wurtzite AlN doped with Sc (50% of all cation sites), with the dopants restricted to alternating c-planes, σ = 0, Al24Sc24N48 cell, lowest unconstrained +P → −P path found for 48 f.u. by r2SCAN+rVV10 (remark: not checked against measurements) → ferroelectric switching barrier 68.8 meV per formula unit
In2O3 in the amorphous phase, O atom (bonded to 4 In at 2.11 to 2.23 Å), defect-free, melt-quenched sample 1 by r2SCAN (remark: such values missed their lab check; a learned potential made the glass; the sign means little, as η is near 1) → ¹⁷O C_Q -2.09 MHz, EFG asymmetry parameter η 0.92
single palladium atom on the (111) face of copper by r2SCAN+rVV10 (remark: this method missed its lab check on metal adatoms) → E_ads (vs. isolated atom, negative = bound) -3.548 eV
Ta6Ga5 (space group P6_3/mmc), r2SCAN lattice parameters and atomic positions by LAK + Boltzmann transport with a constant mean free path (remark: the same calculation in r2SCAN missed its lab check) → single-band carrier concentration at 295 K from the absolute value of the mean RH 0.890 ×10²² cm⁻³, Hall mobility per nm of mean free path at 295 K 3.28 cm² V⁻¹ s⁻¹